DFT-r2SCAN predicts that SrCu2Zn9 in I4_1/amd, #141 has a ρ × λ (worst axis) of 26.8 ×10⁻¹⁶ Ω m².
DFT-r2SCAN predicts that Fe4Rh4Pd5 in I4/m, #87 has a ρ × λ (worst axis) of 14.3 ×10⁻¹⁶ Ω m² and a current spin polarization of 60 %.
DFT-r2SCAN gives Hf2ZrAg in P4/mmm, #123 a ρ × λ (worst axis) of 24.9 ×10⁻¹⁶ Ω m².
DFT-r2SCAN predicts that HfTiMo14 in Cmmm has a ρ × λ (worst axis) of 10.9 ×10⁻¹⁶ Ω m².
DFT-r2SCAN gives Y2Pd2Zn3 in C2/m, #12 a ρ × λ (worst axis) of 22.9 ×10⁻¹⁶ Ω m².
DFT-r2SCAN predicts that YbNiAl2 in Cmcm, #63 has a ρ × λ (worst axis) of 18.9 ×10⁻¹⁶ Ω m².
DFT-r2SCAN predicts that HfTiW14 in Cmmm, #65 has a ρ × λ (worst axis) of 12.8 ×10⁻¹⁶ Ω m².
DFT-r2SCAN gives Sr2Cu3GaSn4 in P-4m2, #115 a ρ × λ (worst axis) of 35.5 ×10⁻¹⁶ Ω m².
DFT-r2SCAN gives Sc3SiTe2 in C2/m, #12 a ρ × λ (worst axis) of 32.1 ×10⁻¹⁶ Ω m².
DFT-r2SCAN predicts that ScZr3Sn in P-1 has a ρ × λ (worst axis) of 39.6 ×10⁻¹⁶ Ω m².
DFT-r2SCAN gives SmCuSi in P6_3/mmc, #194 a ρ × λ (worst axis) of 88.5 ×10⁻¹⁶ Ω m².
DFT-r2SCAN gives LaPd2Al10 in Fmmm, #69 a ρ × λ (worst axis) of 19.7 ×10⁻¹⁶ Ω m².
DFT-r2SCAN gives GdAu3Al7 in R-3c a ρ × λ (worst axis) of 59.0 ×10⁻¹⁶ Ω m².
DFT-r2SCAN predicts that GdHfN2 in R-3m, #166 has a ρ × λ (worst axis) of 15.6 ×10⁻¹⁶ Ω m².
DFT-r2SCAN predicts that Sr2PtSn2 in C2/m has a ρ × λ (worst axis) of 51.2 ×10⁻¹⁶ Ω m².
DFT-r2SCAN gives Sr2MgIr2Ga in Ibam, #72 a ρ × λ (worst axis) of 99.3 ×10⁻¹⁶ Ω m².